DFT results

Q: What does r²SCAN give for ScTaFe2 (P4/mmm)?
A: The reflection dip wavelength λ_dip is 690 nm and the reflectance at the dip is 52 %.

Q: What does r²SCAN give for MoMnRhGe (F-43m)?
A: The reflection dip wavelength λ_dip is 470 nm and the reflectance at the dip is 51 %.

Task: estimate the r²SCAN result for Y2RhAuC (P4/mmm).
Answer: reflection dip wavelength λ_dip 630 nm and reflectance at the dip 45 %

Q: What does r²SCAN give for Ag2Al3 (R-3m)?
A: The reflection dip wavelength λ_dip is 440 nm and the reflectance at the dip is 72 %.

Q: What does r²SCAN give for NbFe4Cu (F-43m)?
A: The reflection dip wavelength λ_dip is 450 nm and the reflectance at the dip is 51 %.

Task: estimate the r²SCAN result for YSc2RhAl3Si2 (Amm2).
Answer: reflection dip wavelength λ_dip 530 nm and reflectance at the dip 47 %

Task: estimate the r²SCAN result for ZrTiCSe (P-6m2).
Answer: reflection dip wavelength λ_dip 460 nm and reflectance at the dip 31 %

Task: estimate the r²SCAN result for BaAu2Zn (Pnma).
Answer: reflection dip wavelength λ_dip 500 nm and reflectance at the dip 50 %

Task: estimate the r²SCAN result for ScCd7 (Cmcm).
Answer: reflection dip wavelength λ_dip 520 nm and reflectance at the dip 63 %

Task: estimate the r²SCAN result for CaMgAg4Al2 (R-3m).
Answer: reflection dip wavelength λ_dip 440 nm and reflectance at the dip 52 %

Q: What does r²SCAN give for Sc2Rh3Pt3 (Pmmm)?
A: The reflection dip wavelength λ_dip is 540 nm and the reflectance at the dip is 47 %.

Task: estimate the r²SCAN result for CaSc2Zn9 (R-3m).
Answer: reflection dip wavelength λ_dip 550 nm and reflectance at the dip 43 %

Task: estimate the r²SCAN+rVV10 result for BaAg2BiS4 (I-42m).
Answer: reflection dip wavelength λ_dip 440 nm and reflectance at the dip 29 %

Task: estimate the r²SCAN result for ordered Sr0.5Ca0.5Si2 (I-4m2).
Answer: reflection dip wavelength λ_dip 490 nm and reflectance at the dip 37 %

Task: estimate the r²SCAN+rVV10 result for AmScSb (P4/nmm).
Answer: reflection dip wavelength λ_dip 550 nm and reflectance at the dip 30 %

Task: estimate the r²SCAN result for Co2NiPt (I-4m2).
Answer: reflection dip wavelength λ_dip 600 nm and reflectance at the dip 64 %

Q: What does r²SCAN give for Lu5Ga3 (P6_3/mcm)?
A: The reflection dip wavelength λ_dip is 580 nm and the reflectance at the dip is 51 %.

Q: What does r²SCAN give for La2RhCuZn4 (Amm2)?
A: The reflection dip wavelength λ_dip is 620 nm and the reflectance at the dip is 54 %.

Task: estimate the r²SCAN result for Ca2Ir2Sn3 (C2/m).
Answer: reflection dip wavelength λ_dip 480 nm and reflectance at the dip 43 %

Q: What does r²SCAN give for Ba6Ag5Zn (Cmmm)?
A: The reflection dip wavelength λ_dip is 630 nm and the reflectance at the dip is 24 %.

Q: What does r²SCAN give for Li2Nd2Si3 (Cmcm)?
A: The reflection dip wavelength λ_dip is 470 nm and the reflectance at the dip is 44 %.

Q: What does r²SCAN+rVV10 give for La4SnPTe2 (P2/m)?
A: The reflection dip wavelength λ_dip is 620 nm and the reflectance at the dip is 29 %.

Q: What does r²SCAN give for BaMn2Sn2 (I4/mmm)?
A: The reflection dip wavelength λ_dip is 490 nm and the reflectance at the dip is 44 %.

Q: What does r²SCAN give for Zr3Ru2In (P4/mmm)?
A: The reflection dip wavelength λ_dip is 400 nm and the reflectance at the dip is 47 %.